Task: estimate the DFT-PBEsol result for MgCd3Te2S2 (Fmm2).
Answer: formation enthalpy -0.63 eV per atom

Q: What does MS-PBEl give for lanthanum niobate (No. 141)?
A: The formation enthalpy is -3.13 eV per atom.

Task: estimate the DFT-PBEsol result for Au₂SrBa₄O₈ (No. 139).
Answer: formation enthalpy -1.98 eV per atom

Q: What does DFT-PBEsol give for SnAg₂Au₃ (No. 155)?
A: The formation enthalpy is -0.07 eV per atom.

Task: estimate the DFT-HSE06 result for Ir₃CoSb₄Te₄ (No. 146).
Answer: formation enthalpy -0.50 eV per atom

Task: estimate the DFT-HSE06 result for Ge₆SiC (No. 156).
Answer: formation enthalpy 0.36 eV per atom

Q: What does DFT-PBEsol give for Sr2LaSbO6 (C2/m)?
A: The formation enthalpy is -2.72 eV per atom.

Q: What does r²SCAN+D3(BJ)-ATM give for Ag₂Sc₂Ba₂Te₅Se (No. 38)?
A: The formation enthalpy is -1.41 eV per atom.

Task: estimate the DFT (LDA) result for In₅AsSb₄ (No. 160).
Answer: formation enthalpy -0.12 eV per atom

Q: What does optPBE-vdW give for KYO2 (P63/mmc)?
A: The formation enthalpy is -3.03 eV per atom.

Task: estimate the DFT-PBEsol result for RbNaHgF6 (P312).
Answer: formation enthalpy -1.75 eV per atom

Q: What does DFT (LDA) give for GaPd₂Mg (No. 123)?
A: The formation enthalpy is -0.71 eV per atom.

Task: estimate the DFT (LDA) result for WRu3 (Pmmn) (remark: doubtful: it includes the strain energy of another functional's geometry).
Answer: formation enthalpy -0.04 eV per atom

Q: What does PET-MAD-S 1.6 (machine-learned potential) give for Nb₂TiHfGe₂ (No. 107)?
A: The formation enthalpy is -0.63 eV per atom.

Q: What does DFT-PBEsol give for AlGaO₃ (No. 161)?
A: The formation enthalpy is -2.55 eV per atom.

Task: estimate the PET-OMAD-S (machine-learned potential) result for Ag₂BeIBr₃ (No. 8).
Answer: formation enthalpy -0.65 eV per atom

Task: estimate the DFT-PBEsol result for PtZnO₃ (No. 161).
Answer: formation enthalpy -0.89 eV per atom

Q: What does DFT-PBEsol give for AgCs₂PBr₆ (No. 225)?
A: The formation enthalpy is -1.08 eV per atom.

Task: estimate the DFT-PBEsol result for Cs2NaTaTeSe3 (Cm).
Answer: formation enthalpy -0.97 eV per atom

Q: What does revTPSS give for PtIrScMg (No. 216) (remark: doubtful: it includes the strain energy of another functional's geometry)?
A: The formation enthalpy is -0.81 eV per atom.

Q: What does MACE-MPA-0 (machine-learned potential) give for AlCuPt₂Co₂ (No. 99)?
A: The formation enthalpy is -0.19 eV per atom.

Q: What does rev-vdW-DF2 give for Zn₃Rh₂La (No. 191) (remark: doubtful: it includes the strain energy of another functional's geometry)?
A: The formation enthalpy is -0.53 eV per atom.

Task: estimate the r²SCAN+D4 result for InBPAs (No. 25).
Answer: formation enthalpy 0.04 eV per atom

Task: estimate the DFT-r2SCAN result for CaMg3Sb2N6 (P1) (remark: doubtful: two programs disagree under PBEsol).
Answer: formation enthalpy -0.55 eV per atom

Q: What does DFT (LDA) give for Sn₆SiO₈ (No. 216) (remark: doubtful: it includes the strain energy of another functional's geometry)?
A: The formation enthalpy is -1.80 eV per atom.

Task: estimate the rSCAN result for AlTa₄Si (No. 97).
Answer: formation enthalpy -0.41 eV per atom

Task: estimate the DFT-r2SCAN result for IrBa₂H₅ (No. 107).
Answer: formation enthalpy -0.67 eV per atom

Task: estimate the DFT-PBEsol result for Pb2CdSnSe4 (R3m).
Answer: formation enthalpy -0.49 eV per atom

Q: What does DFT-HSE06 give for CaLaS2 (P4/mmm) (remark: doubtful: it includes the strain energy of another functional's geometry)?
A: The formation enthalpy is -2.27 eV per atom.

Measurements on VB2 (P6/mmm) find a formation enthalpy of -203.76 kJ/mol (298 K).
Task: estimate the DFT-r2SCAN result for AlB2-type VB2 (P6/mmm).
Answer: formation enthalpy -0.78 eV per atom

Task: estimate the r²SCAN+rVV10 result for Cd₃SSe₂ (No. 9) (remark: doubtful: it includes the strain energy of another functional's geometry).
Answer: formation enthalpy -0.74 eV per atom

Q: What does TPSS give for In₃AlAs₂Bi₂ (No. 156) (remark: doubtful: it includes the strain energy of another functional's geometry)?
A: The formation enthalpy is -0.02 eV per atom.